First-principles data

shorted MIM capacitor with Pt(110) electrodes and a tetragonal (P42/nmc) Hf₀.₅Zr₀.₅O₂(100) dielectric, 8 cation planes thick, ordered alloy, clamped to the polar phase's lattice, pseudocubic indices, fourfold axis in the plane along the polar phase's long axis, fcc Pt strained to fit the film, abrupt single-domain model, planes counted from an interface, mean of both sides
functional: r²SCAN+rVV10
remark: not checked against measurements; the electrode is strained by up to 5.7%; an electrode reconstructed
DOS at the Fermi level in cation layer 1: 0.0365 per eV per cation
DOS at the Fermi level in cation layer 2: 0.00265 per eV per cation
DOS at the Fermi level in cation layer 3: 0.000225 per eV per cation
DOS at the Fermi level in cation layer 4: 2.25e-05 per eV per cation

short-circuited Mo(110)/wurtzite Al₀.₆₇Sc₀.₃₃N(0001)/Mo(110) capacitor, 8 cation planes thick, ordered alloy with zigzag chains of the rarer cation, bcc Mo strained to fit the film, abrupt single-domain model, with 1/3 H added for each outermost cation at its top interface, polarized away from the top interface, planes counted from the interface that the polarization points away from
functional: r²SCAN+rVV10
remark: not checked against measurements
DOS at the Fermi level in cation layer 1: 0.029 per eV per cation
DOS at the Fermi level in cation layer 2: 0.0032 per eV per cation
DOS at the Fermi level in cation layer 3: 0.00037 per eV per cation
DOS at the Fermi level in cation layer 4: 8.1e-05 per eV per cation
DOS at the Fermi level in cation layer 5: 0.00025 per eV per cation
DOS at the Fermi level in cation layer 6: 0.0012 per eV per cation

shorted metal-ferroelectric-metal structure of Pca2_1 Hf₀.₅Zr₀.₅O₂(001) with W(110) as top and bottom electrodes, 8 cation planes thick, ordered alloy, bcc W strained to fit the film, abrupt single-domain model, polarization counted from cubic fluorite, with Pt in place of the metal of the electrode's first plane at its top interface, polarized away from the top interface, planes counted from the interface that the polarization points away from
functional: r²SCAN+rVV10
remark: not checked against measurements; an electrode reconstructed
DOS at the Fermi level in cation layer 1: 0.051 per eV per cation
DOS at the Fermi level in cation layer 2: 0.0031 per eV per cation
DOS at the Fermi level in cation layer 3: 0.00020 per eV per cation
DOS at the Fermi level in cation layer 4: 1.9e-05 per eV per cation
DOS at the Fermi level in cation layer 5: 4.8e-05 per eV per cation
DOS at the Fermi level in cation layer 6: 0.00060 per eV per cation